a freestanding rutile-type TiO2 (P42/mnm) nanosheet with (101) faces and a thickness of 6 cation layers (biaxial strain ε = -2%, bare surfaces) was studied in HSE06 on r2SCAN+rVV10 geometries (remark: not checked against measurements; the k-mesh can miss a band edge), where its ionization energy averaged over both surfaces equals 7.79 eV, its electron affinity referenced to the mean vacuum level of the two surfaces equals 4.16 eV and its calculated bandgap energy (counting any surface states) equals 3.6 eV.

A C atom (bonded to 3 F and C; one of 2 alike) of intact adsorbed hexafluoroacetylacetone (enol) on TaN(100) (cubic, clean, distorted) (coverage = 0.65/nm2) was studied in PBEsol ΔSCF on r2SCAN+rVV10 geometries (remark: not checked against measurements; the thin slab distorts; the surface is metastable, as it has a lower form; the slab is probably too thin, so it may be 0.4 eV off), where its core-level C 1s binding-energy shift (relative to C bonded to 3 F and C in gaseous Hhfac, 1.34, 1.34, 1.34 and 1.52 Å from its heavy neighbours, after adding the adsorbate-free surface's work function) equals -3.41 eV.

Ru(tmm)(CO) adsorbed on Al-terminated RuAl(100) (tmm: trimethylenemethane) was studied in r2SCAN+rVV10//rev-vdW-DF2 (remark: the same calculation in rev-vdW-DF2 missed its lab check), where its formation energy (reference phases: Ru(s), CH4(g), H2O(g), H2(g)) equals 5.19 eV.

An ordered monolayer of the thiol C11H24S (R-SH → RS* + ½ H2, R = undecyl) on Ru(0001) (clean surface) (areal density 3.97 nm⁻², 1-molecule supercell) was studied in r2SCAN+rVV10 on rev-vdW-DF2 geometries (remark: this kind of calculation missed its lab check; such changes were mostly too negative), where its Φ_coated − Φ_uncoated equals -2.17 eV.

An In atom (with a share of the trapped electrons; neighbours O at 2.08, 2.35, 2.35 and 2.48 Å; nearest metal In at 2.87 Å; 2.06 Å from the defect) at an O vacancy holding one H (charge -1; as H on metal; the missing O was bonded to 3 In; nearest metals In at 2.1 Å, In at 2.1 Å, In at 2.2 Å, Ga at 3.3 Å and In at 3.3 Å) in a-In–Ga–Zn–O with cation ratio In:Ga:Zn = 2:1:2 was studied in LAK ΔSCF on r2SCAN geometries (remark: not checked against measurements; a learned potential made the glass; metals trap two of the electrons, and in HSE06 such forms are almost never as stable as charge +1; without the cell's charged background, about 0.2 eV higher per unit of positive charge), where its ΔBE(In 3d) relative to the In mean in the defect-free film equals -0.06 eV.

A Ga atom (bonded to 4 O; 3.46 Å from the defect) at an O vacancy holding one H (charge +1; as H on metal; the missing O was bonded to 2 In and 2 Zn; nearest metals Zn at 1.8 Å, Zn at 2.0 Å, In at 2.3 Å, In at 2.6 Å and Ga at 3.4 Å) in a-In–Ga–Zn–O with cation ratio In:Ga:Zn = 2:1:1 was studied in DFT-r2SCAN (remark: such values missed their lab check; a learned potential made the glass), where its nuclear quadrupole coupling constant C_Q of ⁷¹Ga equals 18.3 MHz and its EFG tensor asymmetry equals 0.23.

Within LAK on r2SCAN geometries, a Zn atom (bonded to 4 O at 1.84 to 2.08 Å) in a-In–Ga–Zn–O with cation ratio In:Ga:Zn = 2:1:3 (pristine structure from quench run 2) (remark: such values missed their lab check; a learned potential made the glass) is found to have a C_Q(⁶⁷Zn) of -26.1 MHz.

Within TASK on r2SCAN geometries, diamond (Fd-3m) with B on 1.56% of the C sites (2.8×10²¹ cm⁻³) (periodic array of neutral dopants, at the undoped r2SCAN lattice, no spin-orbit coupling) (remark: not checked against measurements) is found to have a no. of itinerant holes per dopant atom of 1.

Within RPBE//r2SCAN+rVV10, the etch step *MoOF + *F → MoOF2(g) (the Mo is an adatom, and takes F from the terrace) on Mo(110) with 3.6 F per nm² on its terrace (1.12 nm² cell) (remark: not checked against measurements; a higher saddle may lie on the way; a lower path may exist) is found to have a forward activation energy of 0.71 eV and an ETS − E_products(ads) of -0.01 eV.

Within HSE06-D3(BJ)//r2SCAN+rVV10, the reaction O-H* + MoO2Cl2 → O-MoO2Cl* + HCl (first ligand exchange) on Ge(100)-(2×1), with one OH and one H on each dimer, and every OH on the same side of the row (1.28 nm² cell) (remark: r2SCAN+rVV10 missed its lab check on barriers) is found to have an activation energy from the adsorbed state of 0.74 eV, an ETS relative to separated reactants of -0.53 eV, a barrier for the back reaction of the adsorbed products of 0.23 eV and an overall energy barrier including desorption (largest rise from any state to a later one) of 0.77 eV.

Within B2GP-PLYP-D3(BJ)//ωB97X-D3(BJ), gaseous RhCp(OH2) (name: aqua(cyclopentadienyl)rhodium) (remark: not checked against measurements) is found to have an AIE of 5.69 eV, an EA_v of 0.15 eV, an adiabatic electron affinity (AEA) with the anion as a loose complex of fragments of 0.42 eV and an anion VDE (anion is a weakly bound complex of fragments) of 1.02 eV.

gaseous Y(SH)2 (name: bis(sulfanyl)yttrium) was studied in binary-encounter-Bethe (BEB) theory on Hartree-Fock orbitals with an ωB97M-V threshold (remark: not checked against measurements; Hartree-Fock's electronic state may differ from DFT's), where its σ_ion (total, electron impact, 8 eV) equals 0.575 Å², its σ_ion (total, electron impact, 10 eV) equals 1.18 Å², its σ_ion (total, electron impact, 12 eV) equals 2.56 Å², its σ_ion (total, electron impact, 15 eV) equals 4.87 Å², its σ_ion (total, electron impact, 20 eV) equals 8.10 Å² and its σ_ion (total, electron impact, 30 eV) equals 11.4 Å².

Within ωB97X-D3(BJ), gaseous YCl2 is found to have a net dipole moment of 2.83 D.

Within r2SCAN+rVV10, the band of the antisymmetric N-H stretch of weakly hydrogen-bonded NH2 bonded to Si (3 modes per cell) at the reacting site before the step N-H* + Hf(NEtMe)4 → N-Hf(NEtMe)3* + HNEtMe on α-cristobalite SiO2(101) with 4.9 NH2 per nm² (1.6 nm² cell) (remark: one of several forms of this termination) is found to have a mean length of the bonds involved in the stretch of 1.010 Å and a bond-parallel Cartesian force constant k∥ between the two bonded atoms of 42.3 eV/Å².

Within DFT-r2SCAN, an O atom (bonded to 2 Ga; 3.69 Å from the defect) at an O vacancy (charge 0; the missing O was bonded to 3 In; nearest metals In at 1.8 Å, In at 2.0 Å, In at 2.0 Å, Ga at 3.2 Å and In at 3.6 Å) in amorphous In-Ga oxide (In:Ga = 1:1) (remark: not checked against measurements; a learned potential made the glass; with the core hole its sign may differ) is found to have an initial-state O 1s binding energy relative to the average for oxygen in the defect-free film of -0.38 eV and an O 1s BE shift (initial state only, same atom, defective minus pristine) of -0.07 eV.

The reaction Zr* + 4 F* + 3 Hhfac(g) → ZrF(hfac)3(g) + 3 HF(g) at the added Zr atom (originally bonded to 6 F) on β-phase ZrF4(100) with a single added ZrF4 unit (1.54 nm² slab cell) was studied in ωB97M-V//r2SCAN+rVV10 (remark: r2SCAN+rVV10 missed its lab check on which materials etch), where its overall reaction energy per removed atom equals 1.41 eV.

Within B3LYP-D4/C-PCM, the third intermediate in the aqueous cleavage of the Si-Ge bond of SiHF2-GeH3 (a cluster model of SiGe) by HF2⁻ (3 further explicit waters, etchant at 1 mol/L, associative path; at this point: with the bond broken and a new group on the center) is found to have a Si-Ge bond distance (bond to the leaving group) of 4.494 Å.

Within HSE06 on r2SCAN geometries, an O atom (bonded to 2 In and 1 Ga; 3.18 Å from the defect) at an O vacancy holding two H (charge 0; as two H on metals; the missing O was bonded to 3 Zn; nearest metals Zn at 1.6 Å, Zn at 2.1 Å, Zn at 2.3 Å, Zn at 3.1 Å and In at 3.7 Å) in amorphous InGaZnO4 (cooled at 270 K/ps) (remark: such values missed their lab check; a learned potential made the glass) is found to have a ¹⁷O quadrupolar coupling constant C_Q of 4.51 MHz.

Within B2GP-PLYP-D3(BJ)//ωB97X-D3(BJ), the gas-phase dissociative ionization e⁻ + TiCp(OMe)2 → TiCp(OMe)⁺ + OCH3 + 2 e⁻ (remark: not checked against measurements) is found to have a thermochemical onset at 0 K of 10.38 eV.

The reaction HfCp(NMe2)3 → Hf(C5H5)(NMe2)2* + NMe2* (HfCp(NMe2)3 = (cyclopentadienyl)tris(dimethylamido)hafnium) at a full inhibitor layer of hexafluoroacetylacetone (enol) (bound by Hhfac → C5HO2F6* + ½ H2; 2.7 per nm²) on bare (111) face of copper (in-plane cell area 1.48 nm²) was studied in optB88-vdW//r2SCAN+rVV10 (remark: not checked against measurements; from a constrained structure, not a true saddle; the inhibitors move aside, over an unknown barrier), where its ETS relative to the separated reactants equals 1.87 eV, its activation barrier from the adsorbed state equals 2.72 eV and its ΔETS, inhibited minus uninhibited surface, each at its best site equals 2.27 eV.

Within DFT-r2SCAN, a H interstitial defect paired with N substituting for As (H_i–N_As) in cubic gallium arsenide (charge +1, C3v symmetry, local vibrational mode: the 3rd highest of 4, 2-fold degenerate) is found to have a mode kinetic energy fraction on the defect N of 0.85, a mode kinetic energy fraction on the defect H of 0.07, a fraction of the mode's kinetic energy on a Ga atom 2.07 Å from the defect's N atom (larger fraction of 2 such atoms) of 0.02, a mode KE fraction on one Ga at 2.07 Å from defect N (lower of 2 values) of 0.02 and a fraction of the mode's kinetic energy on a Ga atom 2.08 Å from the defect's N atom of 0.02.

Within r2SCAN-D4//ωB97X-D3(BJ), gaseous MoO2Me (name: methyldioxomolybdenum) (remark: not checked against measurements; a ground state's spin is unsure) is found to have an EA_ad of 1.73 eV and a VDE of the anion of 2.34 eV.

C on N's site next to interstitial H in wurtzite AlN [P63mc] (charge -1, spin 1/2, about Cs symmetry, nucleus: Al with 3 N at 1.90 to 1.91 Å and 1 C at 1.91 Å, 2.31 Å from the atom with the most spin, mean of 2 alike) was studied in DFT-HSE06 (remark: this charge is never the stable one), where its aluminum-27 nuclear quadrupole coupling eQV_zz/h equals -8.06 MHz, its asymmetry parameter of the electric-field-gradient (EFG) tensor equals 0.20, its atomic spin population (Voronoi partitioning) equals 0.009 electrons, its s-orbital spin population in the atom's PAW sphere equals 0.002 electrons, its p contribution to the site's PAW-sphere spin magnetisation equals 0.003 electrons and its d-orbital spin population in the atom's PAW sphere equals 0.001 electrons.

Within rev-vdW-DF2//r2SCAN+rVV10, the reaction SiH2(g) → SiH2* (addition to dangling bonds; the Si atom bridges the two sites) at the two atoms of one dimer (bare Ge and bare Ge) on 2×1-reconstructed clean Si(001) (in-plane supercell area 2.36 nm²) (remark: not checked against measurements; a structure isn't fully relaxed) is found to have a ΔE_rxn from the separated reactants to the product of -2.79 eV.

Reacted Cr(CO)6 (split into C5CrO5 (on Al and Ni) and CO (on Ni)) on pristine NiAl (110) facet (coverage = 1.08/nm2) was studied in r2SCAN on r2SCAN+rVV10 geometries (remark: other products may be lower), where its work function Φ of the adsorbate/substrate system equals 5.45 eV.

A Zn atom (bonded to 4 O; to 3 O without the defect; 3.89 Å from the defect) at interstitial H (charge -1; as a hydroxyl; nearest metals Zn at 2.4 Å, In at 2.5 Å, Zn at 2.6 Å, In at 2.6 Å and Zn at 2.8 Å) in amorphous In-Zn oxide (In:Zn = 1:3) was studied in DFT-r2SCAN (remark: such values missed their lab check; a learned potential made the glass; metals trap two of the electrons, and in HSE06 such forms are almost never as stable as charge +1; includes a lasting rearrangement of the glass), where its C_Q(⁶⁷Zn) equals -23.0 MHz and its EFG tensor asymmetry equals 0.76.

Within DFT-HSE06, an O vacancy in amorphous Ga-Zn oxide (Ga:Zn = 2:1) (mean over sites) (remark: a learned potential made the glass; probably too shallow; leaves out levels buried in the valence band, so may be too shallow) is found to have an Ed − EC (filled KS defect level), q = 0 of -2.36 eV.

Within B2GP-PLYP-D3(BJ)//ωB97X-D3(BJ), gaseous TaH2F (name: fluorodihydridotantalum) (remark: not checked against measurements; spin-contaminated) is found to have an EA_v of 0.51 eV.

Within transition-state theory on rev-vdW-DF2//r2SCAN+rVV10, the reaction H* + H* → H2(g) (recombinative desorption) at an adatom and the nearest rest atom (N-H and Ga-H) on H-covered GaN(0001) with a 2×2 N-adatom reconstruction (in-plane supercell area 1.05 nm²) (remark: r2SCAN+rVV10 missed its lab check on barriers) is found to have a log10 of k in 1/s for the activated step at a temperature of 700 °C of -0.9, a log10 of k in 1/s for the activated step at a temperature of 900 °C of 1.6 and a log10 of k in 1/s for the activated step at a temperature of 1100 °C of 3.3.

Within scalar-relativistic r2SCAN, a pair of neutral Ti and Re atoms in vacuum (lowest-energy state found, with respect to the isolated atoms) (remark: not checked against measurements) is found to have an E_int at R = 0.7 Å of 652.1 eV, an E_int at R = 0.8 Å of 370.6 eV and an E_int at R = 0.9 Å of 214.0 eV.

Within PBEsol on rescaled r2SCAN geometries, a freestanding 1.33 nm (100) film of rhodium [#225] (7 ML thick) (remark: this method missed its lab check on elements' work functions) is found to have a Φ of 5.20 eV.

Within HSE06-D3(BJ)//r2SCAN+rVV10, the etch step (*Si)2(*SiH)Si(NH2) + HCl(g) → (*Si)2(*SiH)SiCl + NH3(g) (HCl replacing NH2) on Si(100)-(2×1) fully covered by NH2–Si–Si–H dimers, all oriented the same way within the row (A_cell = 1.18 nm²) (remark: its k-points omit Γ, so the gap may be too wide; the saddle covers only a later part of the step) is found to have a calculated HOMO–LUMO gap of the thin slab at the transition state, including surface states of 2.01 eV.